DFT results

Within ωB97M-V/C-PCM//B3LYP-D4, the aqueous cleavage of the Ge-H bond of GeH(GeH3)2-H (a cluster model of germanium) by HF with acetic acid (3 further explicit waters, etchant at 1 mol/L, its parts already together, direct path with no adduct) (remark: this method missed its lab check; the change with temperature is unreliable; ωB97M-V's barriers for Ge and SiGe are far above those from measured etch rates) is found to have a lg(k/s⁻¹) per bond from Eyring theory at 80 °C and c(preassociated etchant) = 1 mol/L of -10.3.
the aqueous cleavage of the Ge-H bond of GeH(SiH3)F-H (a cluster model of SiGe) by OH⁻ (3 further explicit waters, etchant at 1 mol/L, associative path) was studied in LC-ωPBE-D3(BJ)/SMD//B3LYP-D4 (remark: this method missed its lab check; the change with temperature is unreliable; ωB97M-V's barriers for Ge and SiGe are far above those from measured etch rates), where its decadic logarithm of the Eyring–Polanyi rate per bond in s⁻¹ at 80 °C with etchant at 1 mol dm⁻³ equals -3.0.
Within ωB97M-V/C-PCM//B3LYP-D4, the reaction Al(OH)2(H2O)-NHAl(OH)2(H2O) + CH3COOH (aq, Al-N cleavage, AlN cluster model) (3 further explicit waters, etchant at 1 mol/L, a path on which the metal first binds the new group) (remark: this method missed its lab check; the change with temperature is unreliable; the metal has fewer neighbors than in many solids, so may react far more easily than its film; the metal may hold too few waters; ωB97M-V's barriers on metals are below measured ones; forms with a further bridge, which can be much lower, were left out) is found to have a decadic logarithm of the Eyring–Polanyi rate per bond in s⁻¹ at 80 °C with etchant at 1 mol dm⁻³ of 5.6.
Within LC-ωPBE-D3(BJ)/SMD//B3LYP-D4, the aqueous oxidation of the Si-H bond of Si(OSiH3)(SiH3)(OH)-H (a cluster model of silicon with oxygen) by peracetic acid (3 further explicit waters, etchant at 1 mol/L, multistep oxidation) (remark: this method missed its lab check; the change with temperature is unreliable) is found to have a decadic logarithm of the Eyring–Polanyi rate per bond in s⁻¹ at 80 °C with etchant at 1 mol dm⁻³ of -5.2.
the aqueous cleavage of the Si-O bond of Si(CH2NH2)(OH)2-OSiH3 (a cluster model of a low-k film or a silane's monolayer) by HF with H3O⁺ (3 further explicit waters, etchant at 1 mol/L, its parts already together, associative path) was studied in PBE0-D3(BJ)/SMD//B3LYP-D4 (remark: this method missed its lab check; the change with temperature is unreliable), where its lg(k/s⁻¹) per bond from Eyring theory at 80 °C and c(preassociated etchant) = 1 mol/L equals 8.4.
oxidation by aqueous HO2⁻ of the Si–H bond in silicon modeled as a SiH(SiH3)2–H cluster (1 further explicit water, etchant at 1 mol/L, multistep oxidation) was studied in PBE0-D3(BJ)/SMD//B3LYP-D4 (remark: this method missed its lab check; the change with temperature is unreliable; with so few waters the separated reactants lie too high, so the etchant seems too reactive), where its decadic logarithm of the Eyring–Polanyi rate per bond in s⁻¹ at 80 °C with etchant at 1 mol dm⁻³ equals 3.4.
Within r2SCAN-D4/SMD//B3LYP-D4, the aqueous cleavage of the Si-C bond of SiF3-CH3 (a cluster model of a low-k organosilicate) by OH⁻ with N(CH3)4⁺ (3 further explicit waters, etchant at 1 mol/L, its parts already together, associative path) (remark: this method missed its lab check; the change with temperature is unreliable) is found to have a lg(k/s⁻¹) per bond from Eyring theory at 80 °C and c(preassociated etchant) = 1 mol/L of -6.8.
Si–Si bond cleavage in the silicon cluster model SiH(SiH3)2-SiH3 by HF2⁻ in the presence of NH4⁺ in aqueous solution (3 further explicit waters, etchant at 1 mol/L, its parts already together, associative path) was studied in LC-ωPBE-D3(BJ)/SMD//B3LYP-D4 (remark: this method missed its lab check; the change with temperature is unreliable), where its lg(k/s⁻¹) per bond from Eyring theory at 80 °C and c(preassociated etchant) = 1 mol/L equals -8.5.
Within ωB97M-V/C-PCM//B3LYP-D4, aqueous-phase Al–O bond breaking by the HF2⁻ anion in aluminum silicate modeled by the Al(OH)2(H2O)-OSi(OH)3 cluster (3 further explicit waters, etchant at 1 mol/L, a path on which the metal first binds the new group) (remark: this method missed its lab check; the change with temperature is unreliable; the metal has fewer neighbors than in many solids, so may react far more easily than its film; the metal may hold too few waters; ωB97M-V's barriers on metals are below measured ones; forms with a further bridge, which can be much lower, were left out) is found to have a decadic logarithm of the Eyring–Polanyi rate per bond in s⁻¹ at 80 °C with etchant at 1 mol dm⁻³ of 2.8.
Within ωB97M-V/C-PCM//B3LYP-D4, the oxidation of the Si-Si bond in the silicon cluster model Si(SiH3)2(OH)-SiH3 by aqueous H2O2/NH3 (3 further explicit waters, etchant at 1 mol/L, its parts already together, multistep oxidation) (remark: this method missed its lab check; the change with temperature is unreliable) is found to have a lg(k/s⁻¹) per bond from Eyring theory at 80 °C and c(preassociated etchant) = 1 mol/L of 2.6.
Within PBE0-D3(BJ)/SMD//B3LYP-D4, the aqueous cleavage of the Si-O bond of Si(CH3)3-OSiH3 (a cluster model of a low-k organosilicate) by water (helped by H2PO4⁻) (3 further explicit waters, etchant at 1 mol/L, direct path with no adduct) (remark: this method missed its lab check; the change with temperature is unreliable) is found to have a decadic logarithm of the Eyring–Polanyi rate per bond in s⁻¹ at 80 °C with etchant at 1 mol dm⁻³ of -7.9 and a decadic logarithm of the Eyring–Polanyi rate per bond in s⁻¹ at 160 °C with etchant at 1 mol dm⁻³ of -5.6.
Within DLPNO-CCSD(T)/CBS//B3LYP-D4 plus ωB97M-V/SMD solvation, the cleavage of the Si–F bond in SiF3-F by aqueous NH3 (3 further explicit waters, etchant at 1 mol/L, associative path) (remark: this method missed its lab check; the change with temperature is unreliable) is found to have a decadic logarithm of the Eyring–Polanyi rate per bond in s⁻¹ at 80 °C with etchant at 1 mol dm⁻³ of 0.4.
Within ωB97M-V/C-PCM//B3LYP-D4, Si–O scission (cluster: Si(OSiH3)2(CH3)-OSiH3, model for: low-k SiCOH, etchant: aq. H3PO4 with H3O⁺) (3 further explicit waters, etchant at 1 mol/L, its parts already together, direct path with no adduct) (remark: this method missed its lab check; the change with temperature is unreliable) is found to have a lg(k/s⁻¹) per bond from Eyring theory at 80 °C and c(preassociated etchant) = 1 mol/L of -0.3 and a lg(k/s⁻¹) per bond from Eyring theory at 160 °C and c(preassociated etchant) = 1 mol/L of 0.3.
the aqueous cleavage of the As-O bond of As(OH)2-OAs(OH)2 (a cluster model of the native oxide of a III-V compound of As) by HF with H3O⁺ (3 further explicit waters, etchant at 1 mol/L, its parts already together, direct path with no adduct) was studied in ωB97M-V/C-PCM//B3LYP-D4 (remark: this method missed its lab check; the change with temperature is unreliable), where its lg(k/s⁻¹) per bond from Eyring theory at 80 °C and c(preassociated etchant) = 1 mol/L equals 2.9.
the breaking of the Si-O bond in a cluster model of SiO2, SiF3-OSi(OH)3, by HF with H3O⁺ participation in the aqueous phase (3 further explicit waters, etchant at 1 mol/L, its parts already together, associative path) was studied in LC-ωPBE-D3(BJ)/SMD//B3LYP-D4 (remark: this method missed its lab check; the change with temperature is unreliable), where its lg(k/s⁻¹) per bond from Eyring theory at 80 °C and c(preassociated etchant) = 1 mol/L equals 4.5.
Within PBE0-D3(BJ)/SMD//B3LYP-D4, the aqueous cleavage of the Si-N bond of Si(NHSiH3)2F-NHSiH3 (a cluster model of silicon nitride) by HF with HCl (3 further explicit waters, etchant at 1 mol/L, its parts already together, associative path) (remark: this method missed its lab check; the change with temperature is unreliable; ωB97M-V's Si-N barriers are far below those from measured etch rates) is found to have a lg(k/s⁻¹) per bond from Eyring theory at 80 °C and c(preassociated etchant) = 1 mol/L of 6.5.
Within DLPNO-CCSD(T)/CBS//B3LYP-D4 plus ωB97M-V/SMD solvation, the aqueous cleavage of the Si-N bond of Si(NH2)F2-NH2 (a cluster model of silicon nitride) by HF (3 further explicit waters, etchant at 1 mol/L, associative path) (remark: this method missed its lab check; the change with temperature is unreliable; ωB97M-V's Si-N barriers are far below those from measured etch rates) is found to have a decadic logarithm of the Eyring–Polanyi rate per bond in s⁻¹ at 80 °C with etchant at 1 mol dm⁻³ of 5.2.
the aqueous cleavage of the Si-O bond of Si(CH2SiH3)(OH)2-OSiH3 (a cluster model of a low-k film or a silane's monolayer) by HF2⁻ (3 further explicit waters, etchant at 1 mol/L, associative path) was studied in LC-ωPBE-D3(BJ)/SMD//B3LYP-D4 (remark: this method missed its lab check; the change with temperature is unreliable; a lower path may exist), where its decadic logarithm of the Eyring–Polanyi rate per bond in s⁻¹ at 80 °C with etchant at 1 mol dm⁻³ equals -0.7.
Within ωB97M-V/C-PCM//B3LYP-D4, the aqueous cleavage of the Ge-Ge bond of GeH2F-GeH3 (a cluster model of germanium) by HF (3 further explicit waters, etchant at 1 mol/L, associative path) (remark: this method missed its lab check; the change with temperature is unreliable; ωB97M-V's barriers for Ge and SiGe are far above those from measured etch rates) is found to have a decadic logarithm of the Eyring–Polanyi rate per bond in s⁻¹ at 80 °C with etchant at 1 mol dm⁻³ of -9.8.
Within PBE0-D3(BJ)/SMD//B3LYP-D4, the aqueous-phase oxidation of SiH2(OH)-SiH2F (a model cluster for silicon) by HO2⁻ at the Si-Si bond (3 further explicit waters, etchant at 1 mol/L, multistep oxidation) (remark: this method missed its lab check; the change with temperature is unreliable) is found to have a decadic logarithm of the Eyring–Polanyi rate per bond in s⁻¹ at 80 °C with etchant at 1 mol dm⁻³ of 9.7.
Within LC-ωPBE-D3(BJ)/SMD//B3LYP-D4, the aqueous oxidation of the Ge-Ge bond of GeH3-GeH3 (a cluster model of germanium) by peracetic acid (3 further explicit waters, etchant at 1 mol/L, one-step oxidation) (remark: this method missed its lab check; the change with temperature is unreliable; B3LYP-D4 and ωB97M-V disagree, so the saddle may be misplaced; ωB97M-V's barriers for Ge and SiGe are far above those from measured etch rates) is found to have a decadic logarithm of the Eyring–Polanyi rate per bond in s⁻¹ at 80 °C with etchant at 1 mol dm⁻³ of -15.6.
Within ωB97M-V/C-PCM//B3LYP-D4, the aqueous cleavage of the Si-Si bond of SiH2(OH)-SiH2PH2 (a cluster model of phosphorus-doped silicon) by HF2⁻ (3 further explicit waters, etchant at 1 mol/L, associative path) (remark: this method missed its lab check; the change with temperature is unreliable) is found to have a decadic logarithm of the Eyring–Polanyi rate per bond in s⁻¹ at 80 °C with etchant at 1 mol dm⁻³ of 1.9.
Within DLPNO-CCSD(T)/CBS//B3LYP-D4 plus ωB97M-V/SMD solvation, the wet chemical oxidation of the Si-Sn bond in SiGeSn (cluster model SiH2(OH)-SnH3) by HO2⁻ in water (3 further explicit waters, etchant at 1 mol/L, multistep oxidation) (remark: this method missed its lab check; the change with temperature is unreliable) is found to have a decadic logarithm of the Eyring–Polanyi rate per bond in s⁻¹ at 80 °C with etchant at 1 mol dm⁻³ of 7.3.
the breaking of the Si–Cl bond in SiCl3-Cl by aqueous HF2⁻ (3 further explicit waters, etchant at 1 mol/L, associative path) was studied in ωB97M-V/C-PCM//B3LYP-D4 (remark: this method missed its lab check; the change with temperature is unreliable), where its decadic logarithm of the Eyring–Polanyi rate per bond in s⁻¹ at 80 °C with etchant at 1 mol dm⁻³ equals 4.7.